Computed values

Q: What does LAK on r²SCAN geometries give for a Ga atom (neighbours O at 1.84, 1.86, 1.88 and 1.88 Å; nearest metal In at 3.06 Å; 2.42 Å from the defect) at an O vacancy holding two H (charge +1; as two H on metals; the missing O was bonded to 2 In, 1 Ga and 1 Zn; nearest metals Ga at 1.7 Å, Zn at 2.0 Å, In at 2.6 Å, In at 2.9 Å and Ga at 3.1 Å) in InGaZnO4 in a low-density amorphous state at 5.53 g/cm³ (remark: a learned potential made the glass; the structure isn't a minimum in HSE06; the isotropic part lacks core polarization; this form is never the stable one in HSE06)?
A: The isotropic ⁶⁹Ga hyperfine coupling is -69.6 MHz, the principal ⁶⁹Ga hyperfine value (smallest in size) is -66.7 MHz, the principal ⁶⁹Ga hyperfine value (middle in size) is -69.2 MHz and the principal ⁶⁹Ga hyperfine value (largest in size) is -73.0 MHz.

Task: estimate the HISS result for Co on Hf's site in monoclinic HfO2 (P21/c) (net spin 3 μB at charge +2 and 2 μB at charge +1, in a metastable form at charge +2) (remark: the same atoms are lower as another defect; the spin is unsure; the host also self-traps holes; such barriers missed their lab check, and real ones can be far lower).
Answer: classical capture barrier from the configuration-coordinate curves (hole capture at charge +1) 0.09 eV

Task: estimate the RPBE ΔSCF on r²SCAN+rVV10 geometries result for a surface Mo atom (bonded to 10 Mo, and to N and Ta of the adsorbate; 0.2 Å above the adsorbate-free surface's top heavy atom) beside reacted Ta(NMe2)5 (split into C8H24N4Ta (on Mo) and C2H6N (on Mo)) on clean Mo(110) (coverage 0.89 per nm²) (remark: its lab check passed, but had no case like this; other products may be lower).
Answer: core-level Mo 3d5/2 binding energy (from the Fermi level, calibrated to one measured line) 227.85 eV and core-level Mo 3d5/2 binding-energy shift (relative to the substrate's own line) -0.05 eV

Q: What does binary-encounter-Bethe (BEB) theory on Hartree-Fock orbitals with an ωB97M-V threshold give for gaseous V(OH) (name: hydroxovanadium) (remark: not checked against measurements; Hartree-Fock's electronic state may differ from DFT's)?
A: The total electron-impact ionization cross section at 50 eV is 5.69 Å², the total electron-impact ionization cross section at 70 eV is 5.91 Å², the total electron-impact ionization cross section at 100 eV is 5.78 Å², the total electron-impact ionization cross section at 200 eV is 4.78 Å², the total electron-impact ionization cross section at 500 eV is 2.96 Å² and the total electron-impact ionization cross section at 1000 eV is 1.84 Å².

Q: What does optB88-vdW//rev-vdW-DF2 give for Ru(cymene)(chd) adsorbed on Ru(10-15) precovered with 5.9 O per nm² (1.69 nm² cell, chd: 1,3-cyclohexadiene, cymene: p-cymene) (remark: the same calculation in rev-vdW-DF2 missed its lab check on clean surfaces; the layer rearranges into a higher form than its reference, and a lower one may exist; an adsorbed state may be short-lived; it may split as it lands; the search may have missed a lower arrangement of the layer)?
A: The adsorption energy (negative if bound) is -2.84 eV and the change in adsorption energy from the clean surface (positive if weaker) is 2.66 eV.

Task: estimate the r²SCAN ΔSCF on r²SCAN+rVV10 geometries result for an O atom (in O3Ru; bonded to Ru, and to Si of the surface; accepting an H bond from O) of reacted RuO4 (split into O2Ru (on Si) and 2 × O (on Si)) on Si(100)-(2×1), with one OH and one H on each dimer, and every OH on the same side of the row (coverage 0.85 per nm²) (remark: its lab check passed, but had no case like this; other products may be lower; less sure, as electrons probably drifted into a level that the hole pulls down).
Answer: core-level O 1s binding energy (from the vacuum level of the adsorbate-free surface, calibrated to one measured line) 534.41 eV

Task: estimate the RPBE//rev-vdW-DF2 result for Rh(CH2CHCH2)3* + O* → Rh(CH2CHCH2)2* + CH2CHCH2O* on Rh(111) (5.1 O/nm² precoverage) (1.57 nm² cell) (remark: the barrier may be too high, as the path starts above the reactants' lowest state; the barrier may be too low, as DFT didn't follow the whole path; DFT didn't follow the whole path).
Answer: activation barrier from the separately adsorbed reactants 1.94 eV

Task: estimate the r²SCAN with HSE06 band edges result for an arsenic interstitial in orthorhombic Si2ON2 (disilicon dinitride oxide) (Cmc21) (in the growth that favours it most, with chemical potentials relative to the elements of 0 eV for As) (remark: a lower state may be missing; not checked against measurements).
Answer: formation energy with Fermi level at valence band top (charge +1) 2.18 eV, formation energy with Fermi level at valence band top (charge 0) 5.51 eV, formation energy with Fermi level at valence band top (charge -1) 9.49 eV, formation energy with Fermi level at valence band top (charge -2) 14.50 eV and formation energy with Fermi level in mid gap 5.49 eV

Task: estimate the rev-vdW-DF2 result for the elementary step CH3CCH2* + * → CH2CCH2* + H* on Co(0001) (remark: this method missed its lab check).
Answer: activation barrier from the adsorbed reactant 0.54 eV

Task: estimate the ωB97M-V//ωB97X-D3(BJ) result for the gas-phase dissociative ionization e⁻ + MgCl(OtBu) → Mg(OtBu) + Cl⁺ + 2 e⁻ (remark: not checked against measurements).
Answer: thermochemical threshold energy at 0 K 17.87 eV

Task: estimate the scalar-relativistic r²SCAN result for a neutral H atom interacting with a neutral Os atom in vacuum (lowest electronic state found).
Answer: energy of the next electron configuration found above the lowest (0.8 Å apart) 0.02 eV, energy of the next electron configuration found above the lowest (0.9 Å apart) 0.03 eV, energy of the next electron configuration found above the lowest (1 Å apart) 0.02 eV, energy of the next electron configuration found above the lowest (1.1 Å apart) 0.01 eV and energy of the next electron configuration found above the lowest (1.3 Å apart) 0.02 eV

Task: estimate the r²SCAN+rVV10 result for benzotriazole adsorbed on amorphous SiO2 with 2.1 OSiMe3 and 2.1 OH per nm² (coverage 0.69 per nm², intact) (remark: distant slab atoms move, so it may depend on the cell's size; one small patch, and a learned potential made the glass; the surface is metastable, as it has a lower form).
Answer: net Bader charge on the adsorbate 0.00 e and vacuum level shift on adsorption 0.11 eV

Task: estimate the rev-vdW-DF2 result for CHC(ads) on Pt(111) (1.29 nm² cell) (remark: the surface itself rearranges).
Answer: work function (6.2 per nm²) 4.16 eV and mean Bader charge per adsorbate (6.2 per nm²) -0.30 e

Q: What does r2SCAN give for a tantalum interstitial in 4H-silicon carbide (in its lowest form at each charge) (remark: not checked against measurements)?
A: The lowest principal value of the elastic dipole (positive if it expands the crystal) (charge +3, Fermi level at the valence band top) is 24.6 eV, the middle principal value of the elastic dipole (positive if it expands the crystal) (charge +3, Fermi level at the valence band top) is 27.1 eV and the highest principal value of the elastic dipole (positive if it expands the crystal) (charge +3, Fermi level at the valence band top) is 28.0 eV.

Q: What does CCSD(T)//ωB97X-D3(BJ) give for the gas-phase DEA channel Pt(CO)2(PH3) + e⁻ → Pt(CO)2⁻ + PH3 (remark: not checked against measurements)?
A: The thermochemical threshold energy at 0 K is -0.04 eV.

Q: What does scalar-relativistic PBE0 give for a neutral In atom interacting with a neutral Os atom in vacuum (lowest electronic state found, relative to the separate atoms) (remark: not checked against measurements; lacks spin-orbit coupling, which matters here)?
A: The interaction energy (1.8 Å apart) is 7.806 eV, the interaction energy (2 Å apart) is 1.714 eV, the interaction energy (2.2 Å apart) is -0.925 eV and the interaction energy (2.4 Å apart) is -2.047 eV.

Task: estimate the r²SCAN+rVV10 result for wurtzite Al0.67Sc0.33N with Ca on 6.25% of the cation sites and compensating vacancies on 2.08% of the N sites (stress-free, one quasi-random Al29Sc16Ca3N47 cell, uniform polarization reversal through the layered hexagonal structure).
Answer: volume per cation site (at the transition state) 22.86 Å³, c/a ratio (at the transition state) 1.283 and computed band gap (at the transition state) 1.29 eV

Task: estimate the PBEsol result for Bi_3 on single-layer MoS2 (unreacted with the surface) (remark: the same calculation in r2SCAN+rVV10 missed its lab check).
Answer: energy of the heaped or upright form less the flat-lying form 1.12 eV

Task: estimate the HSE06-D3(BJ)//r²SCAN+rVV10 result for the etch step SOCl2(g) → Cl (on 1 Mg) + SOCl (on 2 Mg and 1 O) (SOCl2 breaking its S-Cl bond) on clean MgO(100) surface (1.41 nm² cell) (remark: not checked against measurements).
Answer: adsorption energy before reaction (negative if bound) -0.91 eV and reaction energy (from the separated reactants to the product) -1.74 eV

Task: estimate the RPBE//rev-vdW-DF2 result for the surface reaction CHCN_ads → CH_ads + CN_ads over Ni(111).
Answer: activation barrier from the adsorbed reactant 0.75 eV

Task: estimate the DD-r²SCAN + one-dimensional multiphonon theory with HSE06 coupling result for Ru on Ga's site in zinc-blende GaAs (F-43m) (net spin 1 μB at charge 0 and 2 μB at charge -1) (remark: the spin is unsure; from an extrapolated curve; depends on where the coupling is taken; such values missed their lab check badly, and real capture can be far faster).
Answer: direct multiphonon capture cross-section at 300 K (electron capture at charge 0) 3.9e-19 cm²

Q: What does HSE06 on r²SCAN geometries give for As on B's site at the intrinsic stacking fault on (111) in BN (F-43m) (charge 0) (remark: not checked against measurements; a lower structure may be missing)?
A: The segregation energy (on the site nearest the fault plane, negative if bound) is -0.217 eV.

Task: estimate the r²SCAN+rVV10 result for the reaction FC6H4NH2* → FC6H4NH2 at a full inhibitor layer of FC6H4NH2 (bound by FC6H4NH2 + OH* → C6H5NF* + H2O; 3.6 per nm²) on amorphous Al2O3 with 7.2 OH/nm² (1.11 nm² cell) (remark: this method missed its lab check on layers' densities and losses; one patch of a glass that a learned potential made; the slab has a lower form).
Answer: reaction energy (to the separated products) 1.44 eV

Task: estimate the rev-vdW-DF2 result for the reaction Ti(N(CH3)2)4* + H* → Ti(N(CH3)2)3* + HN(CH3)2* on Al-terminated γ-TiAl(110) (remark: this method missed its lab check; a lower path, on which other bonds change too, may exist).
Answer: activation barrier from the separately adsorbed reactants 1.59 eV

Q: What does HSE06 on r²SCAN+rVV10 geometries give for Co-doped tetragonal (P42/nmc) Hf0.5Zr0.5O2 with Co on 6.25% of cation sites and compensating vacancies on 3.12% of O sites (stress-free, one quasi-random Hf15Zr15Co2O62 cell) (remark: the same calculation in r2SCAN+rVV10 missed its lab check)?
A: The energy relative to the polar Pca21 phase is 5.2 meV per formula unit.